Crystal  Symmetry  Case  Method  Calculated smallest direct gap [eV]
Al2GaP3  P3m1, no. 156  -  PBE0@PBE  3.536
antifluorite K2Te  -  -1% (110) biaxial strain  LDA  1.969
Zn5C2Te  P-62m, no. 189  -3% (0001) biaxial strain  BLYP+D3  0.731
K2CaC2O6  R-3m  -2% biaxial strain in the (10-10) plane  PBE0@PBE  7.377